Cs3H2Br (space group P-3m1), neutral H vacancy, 24-atom cell, from the pure elements / optB88-vdW (remark: doubtful: it includes the strain energy of another functional's geometry) / formation enthalpy: 1.61 eV